Computed values

crystal & space group & theory & average volume per atom [A^3/atom] \\
\hline
TaGe & P6$_{3}$/mmc & r²SCAN & 22 \\